HSE06 predicts that empressite (AgTe) has a calculated band gap of 0.85 eV. Experiment gives it a band gap of 0.73 eV (orthorhombic). r2SCAN gives Ti$_{2}$CH$_{2}$ [P-3m1, #164] a formation energy from the elements of -0.84 eV/atom.